tetragonal tungsten disilicide, -2.4% uniaxial strain parallel to [001] by r2SCAN+SOC → density of states within about 0.2 eV of the Fermi energy 0.070 states/eV per atom
SnSiO4 (space group P21, monoclinic), under 7.5 GPa pressure by DFT-PBE → atomic volume 12.1 Å3/atom
Bi3SbSe3Te3 (space group R3m, rhombohedral), +1.5% shear deformation between [11-20] and [1-100] by rev-vdW-DF2 → calculated bandgap energy 0.16 eV
CuPt-ordered InGaP2 (space group R3m, rhombohedral), -0.75% (0001) biaxial strain by DFT-PBE → effective mass of electrons 0.07 mₑ; vs experimental value: InGaP2 (partially ordered, R3m): electron mass = 0.08 m_e (film, from linear shift of interface free-electron to acceptor line in GaAs/InGaP2 heterostructure, magneto-photoluminescence)
AuCrC2O6 (space group R-3, rhombohedral) by MACE-MPA-0 (machine-learned potential) (remark: doubtful: it relaxed to a cell whose proportions differ from the given one's by over 8%) → elastic stiffness c11 168.4 GPa, elastic stiffness c12 69.79 GPa, elastic stiffness c13 71.90 GPa, elastic stiffness c33 99.02 GPa, elastic stiffness c44 -5.73 GPa
hcp Ir (space group P63/mmc) by SevenNet-l3i5 (machine-learned potential) → G_Hill 111.1 GPa, isotropic Young's modulus in the Voigt–Reuss–Hill (VRH) scheme 301.2 GPa, total energy with respect to the face-centered cubic phase -9.67 meV/atom, VRH Poisson's ratio 0.355, longitudinal sound speed in the polycrystalline material 4.749 km s⁻¹, transverse wave speed c_T in a polycrystalline solid 2.251 km s⁻¹; vs experimental value: Ir (Fm-3m): transverse speed of sound = 3042 m/s (polycrystal, 293 K); Ir (fcc, Fm-3m): shear modulus = 221 GPa, Young's modulus = 530 GPa (approximate), Poisson's ratio = 0.26 (293 K), longitudinal speed of sound = 5380 m/s (293 K)
MgZn3S4 (space group Pmm2) by MACE-MPA-0 (machine-learned potential) → ΔH_f -0.96 eV per atom
MoHg6 (space group Fm-3m) by MACE-MPA-0 (machine-learned potential) → ΔH_f 0.30 eV per atom